First-principles data

crystal & system & functional & remark & forward barrier relative to an intermediate [eV] & ΔE‡ relative to separated reactants [eV] & reverse reaction barrier, measured from an intermediate [eV] & overall barrier for reaction and desorption, taken as the largest uphill energy difference from any earlier to any later state [eV] \\
\hline
OH-terminated α-cristobalite SiO2(101) with 4.9 OH nm⁻² as single silanols & reaction O-H* + BCl3 + H2O → O-BCl2* + HCl + H2O (first ligand exchange), 1.63 nm² supercell & r2SCAN+rVV10 & this method missed its lab check on barriers & 0.52 & -1.46 & 0.49 & 1.36 \\